Calculations on orthorhombic Mn$_{3}$BC [Cmcm, orthorhombic] with r2SCAN meta-GGA yield a magnetization M of 1.47 μB per atom. Calculations on orthorhombic NaOH [Pbcm, orthorhombic] with r2SCAN meta-GGA yield a magnetization M of 0.00 μB per atom. With r2SCAN+U, we obtain for triclinic Y$_{2}$Co(SO$_{4}$)$_{2}$(TeO$_{3}$)$_{2}$ [P-1, triclinic] (remark: the magnetic order is undecided) a magnetization M of 0.14 μB per atom. With r2SCAN+U, we obtain for Sr4Co3RuO12 [I41/a] (remark: the magnetic order is undecided) a magnetization M of 0.65 μB per atom. With r2SCAN meta-GGA, we obtain for orthorhombic ZnHfRuO$_{6}$ [Pnc2, orthorhombic] (remark: the magnetic order is undecided) a magnetization M of 0.22 μB per atom. With r2SCAN+U+rVV10, we obtain for orthorhombic Ni$_{14}$O$_{13}$F$_{2}$ [Immm, orthorhombic] a magnetization M of 0.00 μB per atom. With r2SCAN+U, we obtain for tetragonal BaCuFeO$_{3}$ [I4mm, tetragonal] a magnetization M of 0.00 μB per atom. With revTPSS, we obtain for hexagonal Hf$_{3}$GeC$_{2}$ [P6$_{3}$/mmc, hexagonal] a magnetization M of 0.00 μB per atom. With r2SCAN meta-GGA, we obtain for tetragonal V$_{3}$O$_{4}$ [I4/mmm, tetragonal] (remark: the magnetic order is undecided) a magnetization M of 0.00 μB per atom. With r2SCAN meta-GGA, we obtain for wadeite-type K$_{2}$TiSi$_{3}$O$_{9}$ a magnetization M of 0.00 μB per atom. With r2SCAN+rVV10, we obtain for hexagonal Nb$_{3}$Te$_{4}$ [P6$_{3}$/m, hexagonal] a magnetization M of 0.00 μB per atom. With r2SCAN meta-GGA, we obtain for orthorhombic MgIn$_{2}$SiN$_{4}$ [Pmn2$_{1}$, orthorhombic] a magnetization M of 0.00 μB per atom.